Calculated properties

crystal, symmetry, theory, mass per unit volume [g cm⁻³], decomposition energy ΔE_d (compound minus competing phases) [meV atom⁻¹], crystal binding energy relative to isolated atoms [eV atom⁻¹]
NaTc12Br25, P-1, r2SCAN+rVV10, 4.92, -22, 3.67